Simulation summary

When hexagonal BaAlSi [P-6m2, no. 187] is calculated with linear response in PBEsol, the λep is 0.70.

When tetragonal Ti2AgAl [I4/mmm, no. 139] is calculated with linear response in PBEsol, the λep is 0.57.